Simulation summary

Q: What does r2SCAN+rVV10 give for ZrS2 (R-3m) (remark: doubtful: it includes the strain energy of another functional's geometry)?
A: The E_form is -1.86 eV per atom.
When ZrS2 (hexagonal, P-3m1) is measured, the formation enthalpy is -577.4 kJ/mol (298 K).